Simulation summary

orthorhombic InS (space group Pnnm, orthorhombic) (-1.5% uniaxial strain along [100]) was studied in GLLB-SC, where its harmonic average of the effective mass of holes over crystal directions equals 0.729 mₑ. tetragonal CdAs2 (space group I4122, tetragonal) (+1.6% biaxial strain in the (100) plane) was studied in GLLB-SC (remark: doubtful), where its harmonic average of the effective mass of holes over crystal directions equals 0.830 mₑ. In experiments on unstrained CdAs2 (tetragonal, I4122), the hole mass is 0.094 m_e (single crystal, longitudinal, cyclotron resonance). Within r²SCAN, rhombohedral Pb3MgSe2Te2 (space group R3m, rhombohedral) (-3% biaxial strain in the (10-10) plane, other dimensions held) is found to have a harmonic average of the effective mass of holes over crystal directions of 0.146 mₑ, an elastic strain energy of 20.32 meV per atom and an avg. in-plane stress (+ = tension) of -3.889 GPa. Within rVV10, rhombohedral ordered Cd0.75Zn0.25Se (space group R3m, rhombohedral) is found to have a harmonic average of the effective mass of holes over crystal directions of 0.104 mₑ. Within SCAN, monoclinic CdLi2GeS3Se (space group Cm, monoclinic) (remark: doubtful) is found to have a harmonic average of the effective mass of holes over crystal directions of 1.491 mₑ. monoclinic ordered ZnSn0.75Si0.25P2 (space group C2, monoclinic) (-1.2% biaxial strain in the (001) plane) was studied in PBEsol, where its harmonic average of the effective mass of holes over crystal directions equals 0.224 mₑ, its elastic strain energy equals 3.237 meV per atom and its avg. in-plane stress (+ = tension) equals -1.961 GPa. Within vdW-DF2, rhombohedral Cd6MgTe7 (space group R3m, rhombohedral) is found to have a harmonic average of the effective mass of holes over crystal directions of 0.162 mₑ. Rb2GeSe2O8 (space group R-3m) was studied in r²SCAN, where its harmonic average of the effective mass of holes over crystal directions equals 2.279 mₑ, its Hill-averaged shear modulus GH equals 24.04 GPa, its Hill Young's modulus EH equals 61.70 GPa, its second-order elastic constant C11 equals 81.99 GPa and its second-order elastic constant C12 equals 31.79 GPa. trigonal ordered PbI1.5Br0.5 (space group P-3m1, trigonal) was studied in r²SCAN-L, where its harmonic average of the effective mass of holes over crystal directions equals 1.050 mₑ. Within r²SCAN+D3(BJ), triclinic C3H5NSe2 (space group P-1, triclinic) is found to have a harmonic average of the effective mass of holes over crystal directions of 1.554 mₑ. cubic ordered Cs3Ta0.5Nb0.5Po4 (space group P-43m, cubic) was studied in PBEsol, where its harmonic average of the effective mass of holes over crystal directions equals 0.858 mₑ and its median optical transition energy equals 3.574 eV. Within r²SCAN, tetragonal In3P2As (space group P-4m2, tetragonal) (P-4m2 order with 44% unlike pairs) is found to have a harmonic average of the effective mass of holes over crystal directions of 0.128 mₑ. Within rVV10, monoclinic C2H4N2Se2 (space group P21/c, monoclinic) (on the lattice of C2H4N2S2) (remark: doubtful) is found to have a harmonic average of the effective mass of holes over crystal directions of 1.803 mₑ. tetragonal ZrO2 (space group P42/nmc, tetragonal) (+2.25% shear strain between [001] and [110]) was studied in GLLB-SC (remark: doubtful), where its harmonic average of the effective mass of holes over crystal directions equals 2.145 mₑ. Pb2SnMg2Se5 (space group I4mm) was studied in PBEsol, where its harmonic average of the effective mass of holes over crystal directions equals 0.175 mₑ. Within rev-vdW-DF2, triclinic C11H8BrN3O (space group P-1, triclinic) (at 3 GPa) (remark: doubtful) is found to have a harmonic average of the effective mass of holes over crystal directions of 1.851 mₑ. monoclinic CuNCO (space group P21/m, monoclinic) was studied in mTASK, where its harmonic average of the effective mass of holes over crystal directions equals 1.660 mₑ. triclinic C6Al2Cl10N2S4 (space group P-1, triclinic) (at 1.5 GPa) was studied in HISS (remark: doubtful), where its harmonic average of the effective mass of holes over crystal directions equals 3.897 mₑ. Within r²SCAN, MgCd4Zn3S8 (space group P3m1) (+1.6% uniaxial strain along [0001]) is found to have a harmonic average of the effective mass of holes over crystal directions of 0.560 mₑ, an elastic strain energy of 1.588 meV per atom and an axial stress under uniaxial loading (tensile positive) of 1.473 GPa. Within EV93, rhombohedral CuGdSTe (space group R-3m, rhombohedral) is found to have a harmonic average of the effective mass of holes over crystal directions of 0.636 mₑ and a largest atomic spin magnetic moment of 6.737 μB. Within PBEsol+D3, tetragonal Al4Ga2P3Sb3 (space group P-4m2, tetragonal) (-1.2% biaxial strain in the (001) plane) is found to have a harmonic average of the effective mass of holes over crystal directions of 0.189 mₑ. Within rVV10, C8H6I4 (space group P-1) (at 1.5 GPa) is found to have a harmonic average of the effective mass of holes over crystal directions of 0.916 mₑ. Within HSE06+D3(BJ), triclinic C12H18Cd2Cl4N6Se2 (space group P-1, triclinic) (remark: doubtful) is found to have a harmonic average of the effective mass of holes over crystal directions of 2.687 mₑ. SnGeSTe (space group Pm) (-1.5% uniaxial strain along [010]) was studied in vdW-DF-C09, where its harmonic average of the effective mass of holes over crystal directions equals 0.292 mₑ. BaSr3Zr4O12 (space group Amm2) was studied in SG4 (remark: doubtful), where its harmonic average of the effective mass of holes over crystal directions equals 2.001 mₑ. hexagonal AlBaBO3F2 (space group P63/m, hexagonal) was studied in PBEsol (remark: doubtful), where its harmonic average of the effective mass of holes over crystal directions equals 4.450 mₑ. Within LAK, monoclinic C5H13Cl3N2Cd (space group P21, monoclinic) is found to have a harmonic average of the effective mass of holes over crystal directions of 3.221 mₑ. monoclinic TlAuI4 (space group C2/m, monoclinic) was studied in mTASK (remark: doubtful), where its harmonic average of the effective mass of holes over crystal directions equals 1.776 mₑ. Within rVV10, monoclinic C7H8N4Te (space group P21, monoclinic) (-2% biaxial strain in the (010) plane) (remark: doubtful) is found to have a harmonic average of the effective mass of holes over crystal directions of 3.172 mₑ. Within r²SCAN, monoclinic In2CaSiO6 (space group Cc, monoclinic) (-1.2% biaxial strain in the (001) plane) (remark: doubtful) is found to have a harmonic average of the effective mass of holes over crystal directions of 2.399 mₑ. perovskite CdCsF3 was studied in MS-B86bl (remark: doubtful), where its harmonic average of the effective mass of holes over crystal directions equals 1.164 mₑ. Within PBEsol, tetragonal TlCs2Cl5 (space group I4mm, tetragonal) (+1.5% uniaxial strain along [110]) is found to have a harmonic average of the effective mass of holes over crystal directions of 1.991 mₑ, an elastic strain energy of 0.175 meV per atom and an axial stress under uniaxial loading (tensile positive) of 0.142 GPa.